With DFT-r2SCAN, we obtain for an extra Be atom in organosilicate glass (SiCOH) with CH2 as a quarter of its bridges (charge +1, Fermi level at mid-gap, mean over cells' lowest sites) (remark: not checked against measurements; the glass is a bond-switching model) a solution energy referenced to bulk Be of 2.07 eV and a solution energy relative to a free beryllium atom of -1.73 eV. With DFT-r2SCAN, we obtain for interstitial hydrogen in amorphous gallium tin zinc oxide (Ga:Sn:Zn = 1:2:4) (charge +1, as a hydroxyl whose O is bonded to Zn at 2.02 Å, Sn at 2.06 Å, with the next O 2.25 Å from H) (remark: a learned potential made the glass; this method's wavenumbers just missed their lab check) a calculated harmonic O-H stretch frequency of 3633 1/cm, a r(O–H) of 0.972 Å and a Bader atomic charge of H of 0.59 e. Calculations on Cd adatom on free-standing 1L 1H-WSe2 with one top-face Se atom exchanged for O (at the transition state for passing through) with r²SCAN+rVV10 yield a sheet distortion energy (E_dist) of 6.17 eV. Calculations on a surface Si atom (bonded to 3 Si, and to Zr of the adsorbate; 0.3 Å above the adsorbate-free surface's top heavy atom) beside reacted ZrCl4 (split into Cl3Zr (on Si) and Cl (on Si)) on clean Si(111)(2×2), adatom–rest-atom model (coverage 0.65 per nm²) with r²SCAN on r²SCAN+rVV10 geometries (remark: the real surface's full reconstruction is left out; other products may be lower) yield a ground-state Bader charge of Si of -0.04 e and a Bader charge on core-ionised Si, counting the hole's positive charge of -0.75 e. With RPBE, we obtain for diffusion of H in the plane of the coincidence interface of Cu(111) with Si-terminated 3C-SiC(111) (matched at 13:9 surface cells, rotated by 13.9°, SiC strained by -1.4% and -1.4%) (remark: the same calculation in r2SCAN missed its lab check; an idealized interface) a Q along [-101] (formation + migration) of 0.34 eV, a Q along [1-21] (formation + migration) of 0.34 eV, an activation energy difference relative to bulk diffusion, along the easiest direction of 0.02 eV and a Qgb − Qv + E_seg (minimum over directions, E_seg < 0 for segregation) of -0.13 eV. Calculations on a Mg interstitial defect in rhombohedral barium titanate (with the pure elements as reservoirs) with DFT-HSE06 (remark: a lower state may be missing; not checked against measurements) yield an energy of defect formation with the Fermi level at the gap centre of 0.18 eV, a favored charge state for the Fermi level at the gap center of 2 e and a formation energy at the VBM for charge state +2 of -3.98 eV. With r²SCAN+rVV10//rev-vdW-DF2, we obtain for the reaction CoCl2* → CoCl* + Cl* on Co/Si-terminated CoSi(100) precovered with 3.4 N(CH3)2 per nm² (1.17 nm² cell) (remark: the same calculation in rev-vdW-DF2 missed its lab check on clean surfaces' barriers; the energy of spin polarization is rev-vdW-DF2's; the slab's lower magnetic state isn't used) an activation energy from the adsorbed reactant of 0.59 eV, an ETS − E(separately adsorbed products) of 1.16 eV, a TS energy vs. gas-phase reactant of -2.32 eV and a change in transition-state energy from the clean surface, with both energies relative to the gas of 0.36 eV. Calculations on W in place of Ga with additional F near the interface of amorphous SiO2 atop amorphous InGaZnO4 in model 2 (4.0 Å into the amorphous InGaZnO4 from interface 1) with DFT-r2SCAN (remark: one site in one model; includes a wider rearrangement of the stack; an unsure charge correction; not checked against measurements) yield a F binding energy relative to interstitial F 7.0 Å into a-InGaZnO4, positive if bound, EF at the VBM of a-InGaZnO4 of 0.96 eV. With r²SCAN+rVV10, we obtain for a short-circuited RuO2(100)/Hf0.5Zr0.5O2(001)/RuO2(100) capacitor with a polar Pca2_1 film and O-terminated electrodes (8 cation planes thick, ordered alloy, rutile RuO2 strained to fit the film, abrupt single-domain model, polarization counted from cubic fluorite, with 1/2 O added and 1/2 H added for each outermost cation at its top interface, polarized away from the top interface) (remark: not checked against measurements; sensitive to spin; the film became distorted at an interface) an E⊥ in the film (normal to the film plane, negative if opposing P) of -9.4 MV/cm. With DFT-HSE06, we obtain for a complex of a substitutional C impurity at the N site and a B monovacancy in boron nitride (BN) (F-43m) (charge 0, spin 1, about C3v symmetry, nucleus: C with 3 B at 1.56 Å, part of the defect, 2.78 Å from the atom with the most spin) an isotropic ¹³C hyperfine coupling constant of -1.43 MHz, a ¹³C anisotropic hyperfine parameter b (A∥ = a + 2b) of -4.17 MHz, a local spin population from Voronoi analysis of -0.084 electrons, a s contribution to the site's PAW-sphere spin magnetisation of -0.002 electrons and a l = 1 component of the spin population in the atom's PAW sphere of -0.036 electrons. Calculations on the gas-phase ligand transfer SiH2F2 + SiH4 → SiH3F + SiH3F with transition-state theory with Eckart tunneling on PW6B95-D3(BJ)//ωB97X-D3(BJ) (remark: not checked against measurements) yield a log10 of the bimolecular rate constant in cm³/(molecule·s) at 100 °C (high-pressure limit) of -35.1, a log10 of the bimolecular rate constant in cm³/(molecule·s) at 200 °C (high-pressure limit) of -30.4, a log10 of the bimolecular rate constant in cm³/(molecule·s) at 300 °C (high-pressure limit) of -27.3 and a log10 of the bimolecular rate constant in cm³/(molecule·s) at 400 °C (high-pressure limit) of -25.1. With r²SCAN+rVV10, we obtain for a gain peak (mostly the antisymmetric N-C stretch of CH3 bonded to N) in the infrared difference spectrum (after less before, reacting groups only, field normal to the surface, 20 cm-1 line width) of the step Zn-O-H* + Hf(NMe2)4 → Zn-O-Hf(NMe2)3* + HNMe2 (earlier: ZnMe2 binds at O-H and loses Me as CH4, then H2O replaces the grafted group's Me with OH, releasing CH4) on (101) surface of α-cristobalite SiO2 with 4.9 Q³ silanols/nm² (1.6 nm² cell) (remark: not checked against measurements; the product may have lower forms) an integrated absorption intensity A gained per cell, as for one IR line of equal height of 62 km/mol.